Formula & Method & Remark & Result \\
\hline
P$\bar{4}$m2 AlInP$_2$(112) [zincblende (110)] covered by P$\bar{4}$m2 Ga$_2$AsP(100) [zincblende (110)], lattice match 3 & r2SCAN+rVV10 & not checked against measurements & valence-band offset (Ga$_2$AsP minus AlInP$_2$) 0.42 eV; conduction-band offset (Ga$_2$AsP minus AlInP$_2$) 0.01 eV \\
Pnma GeS(100) covered by Pbcm PbO(100) & r2SCAN+rVV10 with HSE06 band edges & - & valence-band offset (PbO minus GeS) -0.46 eV; conduction-band offset (PbO minus GeS) 0.75 eV \\
Pnma YCuS$_2$(100) covered by Pbcn Rh$_2$S$_3$(100) & r2SCAN+rVV10 with HSE06 band edges & - & valence-band offset (Rh$_2$S$_3$ minus YCuS$_2$) 0.28 eV; conduction-band offset (Rh$_2$S$_3$ minus YCuS$_2$) -1.22 eV \\
Fm$\bar{3}$m UN$_2$(110) covered by Pca2$_1$ HfO$_2$(110) & r2SCAN+rVV10 with HSE06 band edges & - & valence-band offset (HfO$_2$ minus UN$_2$) -1.86 eV; conduction-band offset (HfO$_2$ minus UN$_2$) 2.83 eV \\
I$\bar{4}$2d CuAlSe$_2$(110) covered by Pnma MoO$_3$(100) & r2SCAN+rVV10 with HSE06 band edges & - & valence-band offset (MoO$_3$ minus CuAlSe$_2$) -2.45 eV; conduction-band offset (MoO$_3$ minus CuAlSe$_2$) -1.55 eV \\
P$\bar{4}$m2 AlInAs$_2$(100) [zincblende (110)] covered by F$\bar{4}$3m InP(110), lattice match 3 & r2SCAN+rVV10 with HSE06 band edges & this method missed its lab check & valence-band offset (InP minus AlInAs$_2$) -0.24 eV; conduction-band offset (InP minus AlInAs$_2$) -0.26 eV \\
P6$_3$/mmc MoTe$_2$(0001) covered by Pm$\bar{3}$m Mg$_3$NF$_3$(100) & r2SCAN+rVV10 with HSE06 band edges & - & valence-band offset (Mg$_3$NF$_3$ minus MoTe$_2$) -1.20 eV; conduction-band offset (Mg$_3$NF$_3$ minus MoTe$_2$) 3.07 eV \\
P2$_1$/c La$_2$Si$_2$O$_7$(011) covered by Pnma CaZrO$_3$(100) & r2SCAN+rVV10 with HSE06 band edges & - & valence-band offset (CaZrO$_3$ minus La$_2$Si$_2$O$_7$) -0.07 eV; conduction-band offset (CaZrO$_3$ minus La$_2$Si$_2$O$_7$) -1.39 eV \\
P4mm PbTiO3(100) on C2/m As2Te3(100) & r2SCAN+rVV10 with HSE06 band edges & - & valence-band offset (PbTiO$_3$ minus As$_2$Te$_3$) -0.98 eV; conduction-band offset (PbTiO$_3$ minus As$_2$Te$_3$) 1.21 eV \\
Pnma SrHfO$_3$(010) covered by P4/nmm LaCuOS(001) & r2SCAN+rVV10 with HSE06 band edges & - & valence-band offset (LaCuOS minus SrHfO$_3$) 2.27 eV; conduction-band offset (LaCuOS minus SrHfO$_3$) -0.61 eV \\
C2/c Y$_2$GeO$_5$(10$\bar{1}$) covered by P6$_3$mc CdS(10$\bar{1}$0) & r2SCAN+rVV10 with HSE06 band edges & - & valence-band offset (CdS minus Y$_2$GeO$_5$) 1.67 eV; conduction-band offset (CdS minus Y$_2$GeO$_5$) -2.00 eV \\
I4$_1$22 CdAs$_2$(110) covered by P4$_2$/mnm MgF$_2$(101) & r2SCAN+rVV10 with HSE06 band edges & - & valence-band offset (MgF$_2$ minus CdAs$_2$) -6.46 eV; conduction-band offset (MgF$_2$ minus CdAs$_2$) 2.26 eV \\
F$\bar{4}$3m AlAs(100) covered by F$\bar{4}$3m ZnTe(110) & r2SCAN+rVV10 with HSE06 band edges & - & valence-band offset (ZnTe minus AlAs) 0.12 eV; conduction-band offset (ZnTe minus AlAs) 0.17 eV \\
Fdd2 PdF$_4$(110) covered by Cmc2$_1$ SrBi$_2$Ta$_2$O$_9$(110) & r2SCAN+rVV10 with HSE06 band edges & - & valence-band offset (SrBi$_2$Ta$_2$O$_9$ minus PdF$_4$) 0.66 eV; conduction-band offset (SrBi$_2$Ta$_2$O$_9$ minus PdF$_4$) 1.44 eV \\
Fm$\bar{3}$m BaTe(100) covered by I4/mmm Sr$_3$Ti$_2$O$_7$(001) & r2SCAN+rVV10 with HSE06 band edges & - & valence-band offset (Sr$_3$Ti$_2$O$_7$ minus BaTe) -1.19 eV; conduction-band offset (Sr$_3$Ti$_2$O$_7$ minus BaTe) 0.21 eV \\
Ia$\bar{3}$ Y$_2$O$_3$(110) covered by R$\bar{3}$c LaAlO$_3$(11$\bar{2}$0) & r2SCAN+rVV10 with HSE06 band edges & - & valence-band offset (LaAlO$_3$ minus Y$_2$O$_3$) 0.23 eV; conduction-band offset (LaAlO$_3$ minus Y$_2$O$_3$) -0.21 eV \\